Computed values

With r2SCAN, we obtain for a neutral C vacancy in ScNiC2 (P4/nmm) (site 2c at 0.25 0.25 0.65, C-rich) a defect formation enthalpy ΔHf of 1.12 eV. With r2SCAN, we obtain for a neutral Pd vacancy in NiPd₂Pt₂ (I4/mmm) (Pd-rich) a defect formation enthalpy ΔHf of 1.29 eV. Calculations on a neutral S vacancy in BaErCuS₃ (Cmcm) (4c site (0, 0.94, 0.25), under S-rich conditions) with r2SCAN yield a defect formation enthalpy ΔHf of 4.16 eV. With r2SCAN, we obtain for a neutral Ga vacancy in Ba2GaTaO6 (Fm-3m) (Ga-rich) a defect formation enthalpy ΔHf of 9.48 eV. With r2SCAN, we obtain for a neutral Na vacancy in Na₂PdS₂ (Cmc2₁) (Wyckoff position 4a at (0, 0.07, 0), Na-rich limit) a defect formation enthalpy ΔHf of 2.76 eV. With r2SCAN, we obtain for a neutral Ge vacancy in ThGe₂ (Cmcm) (4c site (0, 0.75, 0.25), under Ge-rich conditions) a defect formation enthalpy ΔHf of 1.34 eV. Calculations on a neutral Se vacancy in InGeSe3 (P-31m) (Se-rich) with r²SCAN+rVV10 yield a defect formation enthalpy ΔHf of 1.57 eV. Calculations on a neutral Zn vacancy in AgZnCr₄Se₈ (F4̄3m) (Zn-rich) with r2SCAN yield a defect formation enthalpy ΔHf of 2.48 eV. With r²SCAN+rVV10, we obtain for a neutral Se vacancy in ordered MgTe₀.₂₅Se₀.₇₅ (R3m) (Wyckoff position 3a at (0, 0, 0.06), Se-rich limit) a defect formation enthalpy ΔHf of 4.59 eV. With r2SCAN, we obtain for a neutral Ir vacancy in perovskite SrIrO₃ (Ir-rich) a defect formation enthalpy ΔHf of 0.31 eV. With r2SCAN, we obtain for a neutral Pm vacancy in Pm₂Ni₃OsGe₄ (P4̄m2) (Pm-rich) a defect formation enthalpy ΔHf of 4.48 eV. With r²SCAN+U, we obtain for a neutral Sr vacancy in Sr₂MoO₄ (Pbca) (Sr-rich) a defect formation enthalpy ΔHf of 4.63 eV. Calculations on a neutral Ta vacancy in LuTa₇O₁₉ (P6̄c2) (Wyck. 12l, x/a = 0.03, y/b = 0.33, z/c = 0.16, Ta-rich chemical potential limit) with r2SCAN yield a defect formation enthalpy ΔHf of 14.99 eV. Calculations on a neutral Cd vacancy in Pb2CdTeO6 (C2/c) (Cd-rich) with r2SCAN yield a defect formation enthalpy ΔHf of 4.46 eV. With r2SCAN, we obtain for a neutral Zr vacancy in Zr₅Ge₄ (P4₁2₁2) (Wyckoff position 4a at (0.17, 0.17, 0), Zr-rich limit) a defect formation enthalpy ΔHf of 2.80 eV. Calculations on a neutral La vacancy in LaNiO₂ (P4/mmm) (La-rich) with r²SCAN+U yield a defect formation enthalpy ΔHf of 5.02 eV. Calculations on a neutral Cu vacancy in black dioptase (CuSiO3) (R-3) (Cu-rich) with r2SCAN yield a defect formation enthalpy ΔHf of 3.81 eV. Calculations on a neutral Ir vacancy in Ti₈Mo₂Ir (C2/m) (Ir-rich) with r2SCAN yield a defect formation enthalpy ΔHf of 4.96 eV. With r2SCAN, we obtain for a neutral C vacancy in orthorhombic Mo₂C (C-rich) a defect formation enthalpy ΔHf of 0.96 eV. With r2SCAN, we obtain for a neutral O vacancy in Ca₃CuIrO₆ (C2/c) (Wyckoff site 8f, x = 0.05, y = 0.35, z = 0.04, O-rich chemical potential) a defect formation enthalpy ΔHf of 3.24 eV. Calculations on a neutral Mg vacancy in wurtzite MgTe (Mg-rich) with r²SCAN+rVV10 yield a defect formation enthalpy ΔHf of 4.49 eV. With r2SCAN, we obtain for a neutral Ni vacancy in Zr2Ni12P7 (P-6) (site 3k at 0.54 0.11 0.5, Ni-rich) a defect formation enthalpy ΔHf of 0.53 eV. With r2SCAN, we obtain for a neutral Ni vacancy in D022 VNi3 (I4/mmm) (site 2b at 0 0 0.5, Ni-rich) a defect formation enthalpy ΔHf of 1.66 eV. With r2SCAN, we obtain for a neutral Cu vacancy in CuSi₂P₃ (Imm2) (Cu-rich) a defect formation enthalpy ΔHf of 1.05 eV.